a single Cu adatom at a close-packed step, with Ni in every second site of its edge, of Cu(100); RPBE (remark: the same calculation in r2SCAN+rVV10 missed its lab check on barriers; the added element's arrangement is assumed); hopping barrier on the upper terrace: 0.511 eV; hopping barrier along the step's foot: 0.326 eV; barrier for descending the step by a hop, from its upper edge: 0.615 eV; Ehrlich-Schwoebel barrier by a hop (descent saddle less terrace saddle): 0.007 eV; barrier for descending the step by exchange, from its upper edge: 0.601 eV; Ehrlich-Schwoebel barrier by exchange (descent saddle less terrace saddle): -0.008 eV